triclinic Sb6Se2Te7 [P1, #1], Sn_Sb defect (site 6 of 6), 1/12 substitution
functional: r2SCAN+D3(BJ)
remark: doubtful: it includes the strain energy of another functional's geometry
substitution energy: -0.19 eV

AgInSe2 [R-3m], Co substituting for Ag, 1 in 7
functional: DFT-PBEsol
substitution energy: 0.54 eV

delta3-molybdenum mononitride, Cr_Mo defect (site 1 of 2), 1/16 substitution
functional: OFR2
substitution energy: 0.10 eV

B2 W0.5Mo0.5, Ta_W defect, 1/16 substitution
functional: DFT-HSE06
substitution energy: -0.81 eV

ScSiSe3, Ge_Si defect in a sheet, 1/8 substitution
functional: SevenNet-l3i5+D3(BJ) (machine-learned potential)
substitution energy: 0.52 eV

B20 PtAl [P213, #198], Bi_Pt defect, 1/16 substitution
functional: DFT-HSE06
substitution energy: 5.44 eV

trigonal TaTi2C3 [P-3m1, #164], N_C defect (next to 3 Ta and 3 Ti), 1/12 substitution
functional: PET-OMAD-S (machine-learned potential)
substitution energy: -1.74 eV

triclinic ZnGa4Al5 [P-1, #2], Sn_Ga defect (site 2 of 2), 1/20 substitution
functional: DFT (LDA)
remark: doubtful: it includes the strain energy of another functional's geometry
substitution energy: 0.55 eV

Mg3ZnGe2O8 [R-3m], Sb substituting for Ge, 1 in 4
functional: DFT (LDA)
remark: doubtful: it includes the strain energy of another functional's geometry
substitution energy: 2.67 eV

tetragonal Ru2Al3 [I4/mmm, #139], Ag_Al defect (next to 6 Al and 8 Ru), 1/15 substitution
functional: DFT-r2SCAN
substitution energy: 3.13 eV

gamma-CuMoO4 [P-1], N substituting for O (site 6 of 12), 1 in 24
functional: DFT-HSE06
remark: doubtful: it includes the strain energy of another functional's geometry
substitution energy: 5.01 eV

trigonal discandium carbide [P-3m1, #164], B_C defect, 1/9 substitution
functional: DFT-r2SCAN
substitution energy: 1.54 eV

A15 Ti3Pt, W_Pt defect, 1/8 substitution
functional: DFT-r2SCAN
substitution energy: 3.24 eV

HP-clinoenstatite magnesium metasilicate, Nb_Si defect, 1/8 substitution
functional: DFT-r2SCAN
substitution energy: 2.55 eV

trigonal NaCaLaF6 [P3, #143], Hf_La defect, 1/6 substitution
functional: r2SCAN+D3(BJ)
remark: doubtful: the cell isn't fully relaxed
substitution energy: 4.63 eV

trigonal CaYNi2As2 [P-3m1, #164], La_Ca defect, 1/4 substitution
functional: DFT-r2SCAN
substitution energy: -0.76 eV

delafossite ScCuO2 [R-3m, #166], Ta_Cu defect, 1/7 substitution
functional: DFT-PBEsol
substitution energy: 0.97 eV

monoclinic SrBi2O4 [C2/m, #12], Pd_Bi defect (site 2 of 2), 1/8 substitution
functional: SCAN
remark: doubtful: it includes the strain energy of another functional's geometry
substitution energy: 2.27 eV

1T-vanadium diselenide [P-3m1, #164], P_Se defect, 1/18 substitution
functional: HSE06+D3(BJ)
substitution energy: 0.89 eV

theta-TaN [P-6m2], Ni substituting for Ta, 1 in 18
functional: DFT-r2SCAN
substitution energy: 3.71 eV

tetragonal LaPd6Bi [P4/mmm, #123], Ni_Pd defect (next to 4 La and 8 Pd), 1/24 substitution
functional: DFT-HSE06
substitution energy: 1.33 eV

trigonal Pd2Ge [P31m, #157], Mn_Ge defect (site 1 of 2), 1/9 substitution
functional: DFT (LDA)
remark: doubtful: it includes the strain energy of another functional's geometry
substitution energy: 2.63 eV

tetradymite-type Sb2SeTe2, Si_Te defect, 1/14 substitution
functional: optB86b-vdW
remark: doubtful: it includes the strain energy of another functional's geometry
substitution energy: 1.87 eV

fergusonite lanthanum niobate [C2/c, #15], Au_Nb defect, 1/4 substitution
functional: MS1
remark: doubtful: the cells may differ in a second way, such as a distortion that only some of them made, so their differences needn't come from the stated change
substitution energy: 11.97 eV